formula; symmetry; functional; remark; result
Hf-Pt-Zn compound HfPtZn₂; F-43m; PBEsol; -; bulk modulus B0 160 GPa
Ba₄O₃ (barium oxide); P-43m; AM05; -; calculated band gap Eg 0.28 eV
ZrV3Ru4; P4/mmm; HSEsol; doubtful; volume 14.1 Å^3/atom
GaSnSb (gallium tin antimonide); P-3m1; LDA; -; density of states N(E) averaged over approximately EF ± 0.2 eV 0.026 states/eV per atom